Calculated properties

Compound, Space group, System, Theory, Remark, Result
orthorhombic GdY2Ag3In3, Amm2, "+1% (001) biaxial strain, out-of-plane dimension fixed", PET-OMat-S (machine-learned potential), -, strain-induced change in total energy 2.149 meV atom⁻¹; half-trace of the in-plane stress tensor (compression negative) 1.401 GPa
orthorhombic Hg3ZnSe4, Amm2, ε_biax = +1.5% in the (100) plane, SOGGA, -, strain-induced change in total energy 3.057 meV atom⁻¹; half-trace of the in-plane stress tensor (compression negative) 1.250 GPa
monoclinic ScCoTiSi2, C2/m, ε_biax = +1% in the (100) plane, PET-OMat-S (machine-learned potential), -, strain-induced change in total energy 2.332 meV atom⁻¹; half-trace of the in-plane stress tensor (compression negative) 2.479 GPa
orthorhombic MoRh2Pt, Pmm2, +2.25% axial strain along [010] at fixed cross-section, MACE-MPA-0 (machine-learned potential), -, strain-induced change in total energy 9.434 meV atom⁻¹; uniaxial stress σ (positive in tension) 8.893 GPa
Sn2Ge3Se2Te3, Imm2, +1.5% uniaxial strain along [001], r2SCAN meta-GGA, -, strain-induced change in total energy 0.454 meV atom⁻¹; uniaxial stress σ (positive in tension) 0.330 GPa
orthorhombic Na2H11PO8, Pmn21, +1.5% uniaxial strain parallel to [100], PET-OMat-S+D3(BJ) (machine-learned potential), -, strain-induced change in total energy 0.331 meV atom⁻¹; uniaxial stress σ (positive in tension) 0.729 GPa
LaCoO3, R-3c, +0.5% biaxial strain in the (0001) plane, r2SCAN meta-GGA, -, strain-induced change in total energy 0.548 meV atom⁻¹; half-trace of the in-plane stress tensor (compression negative) 1.825 GPa
monoclinic Ba3Sc2Bi4, C2/m, ε_biax = -1.5% in the (100) plane, r2SCAN meta-GGA, -, strain-induced change in total energy 3.088 meV atom⁻¹; half-trace of the in-plane stress tensor (compression negative) -0.772 GPa
trigonal NiAg4Al5, P3m1, "-3% (0001) biaxial strain, out-of-plane dimension fixed", r2SCAN meta-GGA, doubtful, strain-induced change in total energy 24.39 meV atom⁻¹
triclinic SnSiGeO6, P1, "+2.4% (010) biaxial strain, out-of-plane dimension fixed", PET-MAD-S 1.6 (machine-learned potential), -, strain-induced change in total energy 3.814 meV atom⁻¹; half-trace of the in-plane stress tensor (compression negative) 1.658 GPa
trigonal Be3Hg3SeTe5, P3m1, +2% axial strain along [0001] at fixed cross-section, MS-B86bl, -, strain-induced change in total energy 3.680 meV atom⁻¹; uniaxial stress σ (positive in tension) 2.087 GPa
cubic perovskite caesium lead chloride, -, +1% uniaxial strain parallel to [110], PET-OMAD-S (machine-learned potential), -, strain-induced change in total energy 0.184 meV atom⁻¹; uniaxial stress σ (positive in tension) 0.163 GPa
stannite Cu2HgSiTe4, I-42m, "+2% uniaxial strain along [100], other dimensions held", r2SCAN meta-GGA, -, strain-induced change in total energy 2.387 meV atom⁻¹; uniaxial stress σ (positive in tension) 1.436 GPa
CuAg5Sn2, Pm, "-1.5% uniaxial strain along [001], other dimensions held", PET-OMat-S (machine-learned potential), -, strain-induced change in total energy 1.204 meV atom⁻¹; uniaxial stress σ (positive in tension) -1.400 GPa
orthorhombic RePd5, Cmmm, "+2.4% (001) biaxial strain, out-of-plane dimension fixed", PET-OMat-S (machine-learned potential), -, strain-induced change in total energy 20.71 meV atom⁻¹; half-trace of the in-plane stress tensor (compression negative) 8.538 GPa
hexagonal Co3Si, P63/mmc, +3% uniaxial strain parallel to [0001], PET-OMAD-S (machine-learned potential), -, strain-induced change in total energy 10.92 meV atom⁻¹; uniaxial stress σ (positive in tension) 11.35 GPa
rhombohedral AgInSeTe, R3m, ε_biax = +1.2% in the (0001) plane, MACE-MPA-0 (machine-learned potential), -, strain-induced change in total energy 2.033 meV atom⁻¹; half-trace of the in-plane stress tensor (compression negative) 0.849 GPa
NdNiAl2, Cmcm, +1% uniaxial strain along [001], DFT (PBEsol), "doubtful: the cells may be in different spin or electronic states, so their differences needn't come from the stated change", strain-induced change in total energy 0.600 meV atom⁻¹
BaCaAg2As2, P-3m1, -0.75% uniaxial strain along [11-20], r2SCAN meta-GGA, -, strain-induced change in total energy 0.466 meV atom⁻¹; uniaxial stress σ (positive in tension) -0.762 GPa
hexagonal Hg3S2Se, P63mc, ε_biax = +3% in the (0001) plane, MS0, -, strain-induced change in total energy 13.25 meV atom⁻¹; half-trace of the in-plane stress tensor (compression negative) 2.640 GPa
Cu4Hg2SiGeS4Se4, P1, -1.6% biaxial strain in the (010) plane, r2SCAN meta-GGA, -, strain-induced change in total energy 4.711 meV atom⁻¹; half-trace of the in-plane stress tensor (compression negative) -2.127 GPa
orthorhombic caesium uranate, Cmmm, +3% axial strain along [100] at fixed cross-section, PBEsol+U, -, strain-induced change in total energy 2.578 meV atom⁻¹; uniaxial stress σ (positive in tension) 1.029 GPa
tetragonal ZrPt6Ag, P4/mmm, "+2.4% (001) biaxial strain, out-of-plane dimension fixed", PET-OMat-S (machine-learned potential), -, strain-induced change in total energy 22.91 meV atom⁻¹; half-trace of the in-plane stress tensor (compression negative) 8.738 GPa
trigonal In3GaPAs3, P3m1, ε_biax = +0.75% in the (0001) plane, MACE-MPA-0+D3(BJ) (machine-learned potential), -, strain-induced change in total energy 1.160 meV atom⁻¹; half-trace of the in-plane stress tensor (compression negative) 0.919 GPa
monoclinic Pb2Sn2HgS5, Cm, "+1.5% (001) biaxial strain, out-of-plane dimension fixed", PET-OMat-S (machine-learned potential), -, strain-induced change in total energy 2.591 meV atom⁻¹; half-trace of the in-plane stress tensor (compression negative) 1.004 GPa
hexagonal MnNi5, P-62m, ε_biax = -2.25% in the (0001) plane, HSE06 hybrid DFT, doubtful, strain-induced change in total energy 12.75 meV atom⁻¹; half-trace of the in-plane stress tensor (compression negative) -7.803 GPa
tetragonal TiAu4, I4/m, -1.5% uniaxial strain parallel to [110], r2SCAN meta-GGA, -, strain-induced change in total energy 1.264 meV atom⁻¹; uniaxial stress σ (positive in tension) -1.534 GPa
hexagonal YTeF, P63/mmc, +3.6% uniaxial strain parallel to [11-20], r2SCAN meta-GGA, -, strain-induced change in total energy 6.961 meV atom⁻¹; uniaxial stress σ (positive in tension) 2.532 GPa
rhombohedral SnSb2Te4, R-3m, +0.75% uniaxial strain parallel to [1-100], r2SCAN+rVV10, -, strain-induced change in total energy 0.317 meV atom⁻¹; uniaxial stress σ (positive in tension) 0.421 GPa
monoclinic C2N4O4Te3, C2/c, +2.4% axial strain along [010] at fixed cross-section, r2SCAN+D3(BJ), doubtful: the cell isn't fully relaxed, strain-induced change in total energy 1.420 meV atom⁻¹; uniaxial stress σ (positive in tension) 0.997 GPa
zinc-blende gallium mononitride, -, -1.6% uniaxial strain parallel to [110], DFT (PBEsol), -, strain-induced change in total energy 2.914 meV atom⁻¹; uniaxial stress σ (positive in tension) -4.620 GPa
rhombohedral Pb2STe, R3m, ε_biax = -1% in the (0001) plane, SevenNet-l3i5 (machine-learned potential), -, strain-induced change in total energy 1.143 meV atom⁻¹; half-trace of the in-plane stress tensor (compression negative) -0.592 GPa